First-principles data

amorphous InGaZnO4 (cooled at 270 K/ps), O atom (of a hydroxyl; neighbours Zn at 1.86 Å (which has 3 O), Zn at 1.96 Å (5 O); H at 0.983 Å; 0.98 Å from the defect) at interstitial H (charge +1; as a hydroxyl; nearest metals Zn at 2.3 Å, Zn at 2.4 Å, Ga at 2.5 Å, Ga at 2.8 Å and In at 3.2 Å) by DFT-r2SCAN (remark: not checked against measurements; a learned potential made the glass; without the cell's charged background, about 0.2 eV higher per unit of positive charge; with the core hole its sign may differ) => initial-state oxygen 1s core-electron binding energy minus its mean value in the film without defects 0.45 eV, initial-state ΔBE(O 1s) vs. the same atom without the defect 1.13 eV